Calculated properties

Compound, Method, Remark, Result
Os on BAs(001), r2SCAN with HSE06 band edges, this method failed a lab check: a barrier's change between two contacts on one III–V crystal; this method failed a lab check: a barrier's change between two nitrides or other such compounds on Si or Ge, Ec − EF at the interface 1.18 eV; EF − Ev at the interface 0.58 eV
InAlAs2(001)/TiRe interface, r2SCAN with HSE06 band edges, this method failed its lab check, Ec − EF at the interface 0.52 eV; EF − Ev at the interface 0.84 eV
Au(111)/NaF(110), r2SCAN+rVV10 with HSE06 band edges, -, Ec − EF at the interface 4.47 eV
1T'-MoTe2(001)/tetragonal TeO2(101) interface, r2SCAN+rVV10 with HSE06 band edges, this method failed a lab check: a barrier's change between two metals on one substrate, Ec − EF at the interface 1.73 eV; EF − Ev at the interface 2.40 eV
tetragonal CuAl2(110)/SiO2(101) [P41212] interface, r2SCAN+rVV10 with HSE06 band edges, this method failed a lab check: a barrier's change between two metals on one substrate, Ec − EF at the interface 2.63 eV; EF − Ev at the interface 4.93 eV
Cu3Au(111)/Sn-ended CaSnO3(010), r2SCAN+rVV10 with HSE06 band edges, -, Ec − EF at the interface 1.50 eV
GaN(10-10)/WIr interface, r2SCAN with HSE06 band edges, this method failed its lab check, Ec − EF at the interface 1.05 eV; EF − Ev at the interface 2.10 eV
4H-SiC covered by a-Ga0.8Ti0.2O1.6, r2SCAN with hybrid band edges, a learned potential made the glass; this method failed a lab check: barrier for electrons, electron tunneling barrier -0.398 eV
hexagonal BaAg5(10-10)/orthorhombic PdS2(001) interface, r2SCAN+rVV10 with HSE06 band edges, this method failed a lab check: a barrier's change between two metals on one substrate, Ec − EF at the interface 0.27 eV; EF − Ev at the interface 0.63 eV
P63/mmc Mg(0001) on I41/amd CaCrO4(100), r2SCAN+rVV10 with HSE06 band edges, this method failed a lab check: a barrier's change between two metals on one substrate, Ec − EF at the interface 0.17 eV; EF − Ev at the interface 3.39 eV
hexagonal Zr(0001)/rhombohedral FeBO3(0001) interface, r2SCAN+rVV10 with HSE06 band edges, this method failed a lab check: a barrier's change between two metals on one substrate, Ec − EF at the interface 0.98 eV; EF − Ev at the interface 2.75 eV
WSi2 on diamond(110), r2SCAN with HSE06 band edges, this method failed its lab check, Ec − EF at the interface 4.37 eV; EF − Ev at the interface 0.93 eV